Zr₆GaC₄ (space group Cmcm) by r²SCAN -> density 6.59 g/cm³, energy above competing phases -5 meV/atom, cohesive energy 7.05 eV/atom, states at Fermi level 0.31 per eV per atom
Sc₄AgZn₃ (space group P4/mmm) by r²SCAN -> density 5.33 g/cm³, energy above competing phases 0 meV/atom, cohesive energy 3.30 eV/atom, states at Fermi level 0.73 per eV per atom
Ag₃TeS (space group P-1) by r²SCAN -> density 6.99 g/cm³, energy above competing phases 59 meV/atom, cohesive energy 2.81 eV/atom, states at Fermi level 0.25 per eV per atom
ScAl₇N₈ (space group Cm) by r²SCAN -> density 3.30 g/cm³, energy above competing phases 84 meV/atom, cohesive energy 5.83 eV/atom
Ga₈SnGeSb₄Te₂ (space group P-42m) by r2SCAN+rVV10 -> density 5.50 g/cm³, energy above competing phases 16 meV/atom, cohesive energy 3.19 eV/atom
KMgAs (space group P4/nmm) by r²SCAN -> density 2.87 g/cm³, energy above competing phases -123 meV/atom, cohesive energy 2.66 eV/atom
Ga2BiAs (space group I-42d) by r2SCAN+rVV10 -> density 6.60 g/cm³, energy above competing phases 33 meV/atom, cohesive energy 3.10 eV/atom, states at Fermi level 0.00 per eV per atom
vacancy-ordered double perovskite rubidium hexabromostannate by r²SCAN -> density 4.10 g/cm³, energy above competing phases -82 meV/atom, cohesive energy 2.81 eV/atom
Ba₅Ga₄Se₁₀ (space group Fmm2) by r²SCAN -> density 5.28 g/cm³, energy above competing phases 7 meV/atom, cohesive energy 4.08 eV/atom
Ba₄YCuW₂O₁₂ (space group R-3m) by r²SCAN -> density 7.27 g/cm³, energy above competing phases 33 meV/atom, cohesive energy 6.18 eV/atom
double perovskite NaGdMgWO₆ by r2SCAN+U -> density 6.95 g/cm³, energy above competing phases -21 meV/atom
O3-type sodium chromium disulfide by r2SCAN+rVV10 -> density 3.27 g/cm³, energy above competing phases -110 meV/atom, cohesive energy 4.04 eV/atom [observed: density = 3.3 g/cm³ (caswellsilverite, calculated from cell, X-ray)]
Sr7PbAl16Si16O64 (space group P-3) by r²SCAN -> density 3.18 g/cm³, energy above competing phases 7 meV/atom, cohesive energy 6.38 eV/atom
ZnTi₃N₂ (space group P6₃/mmc) by r²SCAN -> density 5.53 g/cm³, energy above competing phases 43 meV/atom, cohesive energy 5.59 eV/atom, states at Fermi level 0.38 per eV per atom
Ca₃TiV₁₂O₃₂ (space group C2/m) by HSE -> density 3.44 g/cm³, energy above competing phases 43 meV/atom
AgCuGeTe₃ (space group P2₁/m) by r2SCAN+rVV10 -> density 7.07 g/cm³, energy above competing phases 81 meV/atom, cohesive energy 3.15 eV/atom, states at Fermi level 0.38 per eV per atom